| compound | space group | case | functional | N(E) within ~0.4 eV of EF [states/eV per atom] |
|---|---|---|---|---|
| Ca5Sb3 | P63/mcm | - | DFT-PBEsol | 0.322 |
| WTa15 | Pm-3m | Nb_Ta center (site 1 of 4), 1 of 30 replaced | rev-vdW-DF2 | 1.253 |
| Ir2LaGeP | Cmme | Si_Ge center, 1 of 6 replaced | r²SCAN+rVV10+SOC | 0.491 |
| GaIn2Sb3 | C2/m | - | hybrid DFT (HSE06) | 0.295 |
| WMoGeSi3 | P4/mmm | Ta substituting for W (next to 2 Ge and 8 Si), 1 in 8 | r²SCAN+rVV10 | 0.160 |
| AlGaIrCa | R3m | - | DFT (r2SCAN) | 0.382 |
| TaRu3B | Pm-3m | neutral B vacancy, 35-atom cell | DFT (r2SCAN) | 0.357 |
| MgZr3N | Pm-3m | As substituting for N, 1 in 8 | DFT (LDA) | 0.638 |